hexagonal HfTi2 (11-21) surface in P6/mmm | r2SCAN | workfunction 3.5 eV
Nb5Ru in Cmmm, (111) surface | r2SCAN | workfunction 4.0 eV
Ti3Pt in Pm-3n, (210) surface | r2SCAN | workfunction 3.9 eV
monoclinic In3Te2Se2 (201) surface in C2/m | r2SCAN+rVV10 | workfunction 4.5 eV
tetragonal Zr4PdCd (102) surface in P4/mmm | PBEsol | workfunction 4.0 eV
V2FeGe in P42/mmc, (102) surface | r2SCAN | workfunction 4.4 eV
A15 Nb3Si (211) surface in Pm-3n | PBEsol | workfunction 3.9 eV
Ti3CuO in Cmcm, (010) surface | r2SCAN+rVV10 | workfunction 3.9 eV
rhombohedral PdCu6 (11-23) surface in R-3m | r2SCAN | workfunction 4.6 eV
HfMnB3 in Cmcm, (131) surface, no spin | r2SCAN | workfunction 4.4 eV
monoclinic ZrTa5C5 (010) surface in C2/m | r2SCAN | workfunction 3.5 eV
Ti4ZnN2 in Cmcm, (130) surface | r2SCAN | workfunction 3.8 eV